DFT (PBEsol) predicts that the (1 0 0) facet of BaCaCuO3 (barium calcium copper oxide) (space group C2/m) (18.6 Å film) has a surface energy γ of 0.6 J/m2.

DFT (PBEsol) gives Co substituting for Rh in MgRh2NiC (space group P4/mmm) (1 in 12) an average DOS within approximately ±0.4 eV of the Fermi level of 0.451 states/eV per atom.

hybrid DFT (HSE06) gives a neutral missing tin atom (v(Sn)) (next to 2 Ge, 1 Si and 1 Sn) in Sn3SiGe4 (space group Amm2) (32-atom cell) (remark: doubtful: a label or description may not fit the structure that was computed) an average DOS within approximately ±0.4 eV of the Fermi level of 0.170 states/eV per atom.

MS0 predicts that a neutral W vacancy (site 2 of 3) in W3Rh5 (space group Amm2) (32-atom cell) has an average DOS within approximately ±0.4 eV of the Fermi level of 0.697 states/eV per atom.

hybrid DFT (HSE06) gives MgSiPAs(0 1 0) (space group Cc) (8.3 Å film) a theoretical bandgap of 1.5 eV.

DFT (r2SCAN) predicts that the (0 0 1) facet of YRh4Ge2 (yttrium rhodium germanide) (space group P42/mnm) (5.8 Å film) has an average DOS within approximately ±0.2 eV of the Fermi level of 0.920 states/eV per atom.

vdW-DF-cx gives Zr2InS4 (zirconium indium sulfide) (space group P2/m) an average DOS within approximately ±0.4 eV of the Fermi level of 0.353 states/eV per atom.

MS-PBEl predicts that Li2CaHfF8 (lithium calcium hafnium fluoride) (space group I-4) has a theoretical largest gap near EF of 7.402 eV and a theoretical occupied-unoccupied gap of 7.402 eV.

DFT (LDA) gives a neutral Sn vacancy in Sn2Se3 (space group R-3m) (35-atom cell, Sn-rich) (remark: doubtful: it includes the strain energy of another functional's geometry) a formation energy of 1.8 eV.

hybrid DFT (HSE06) predicts that ScSbTe (space group Pnma) has a theoretical minimum direct band gap of 0.810 eV.

DFT (PBEsol) predicts that Ta2Fe6B (tantalum iron boride) (space group Fm-3m) has an average DOS within approximately ±0.4 eV of the Fermi level of 1.190 states/eV per atom, a spin polarization near the Fermi level of -9.20 % and a largest local spin magnetic moment μ_spin of 0.182 Bohr magnetons.

DFT (r2SCAN) predicts that the (1 0 0) facet of Mn2AlSi (manganese aluminum silicide) (space group I4/mmm) (5.6 Å film) has a surface energy γ of 1.5 J/m2.